Calculated properties

Compound  Space group  System  Method  Remark  Lowest principal value of the migration dipole tensor, P_saddle − ⟨P_ground⟩ with the ground state averaged over its orientations (positive when it dilates the lattice) [eV]  Middle principal value of the elastic dipole difference between the transition state and the orientational average of the ground state, positive for expansion [eV]  max. principal value of the migration dipole tensor, transition state minus orientational average of the ground state (> 0 for expansion) [eV]
hafnium silicate  I41/amd  interstitial Be (Be_i) diffusion, path: the lowest for long-range travel along one line, charge +2  DFT-PBEsol  not checked against measurements  -2.4  0.3  3.6
cubic scandium oxide  Ia-3  interstitial Ge (Ge_i) diffusion, path: the lowest for long-range travel, charge 0  DFT (r2SCAN)  not checked against measurements  -3.6  6.8  13.9
fluorite calcium fluoride  -  interstitial In (In_i) diffusion, path: the lowest for long-range travel, charge +1  hybrid DFT (HSE06)  depends on the cell's size; a rival form or path lies close; not checked against measurements  -6.1  -2.9  9.6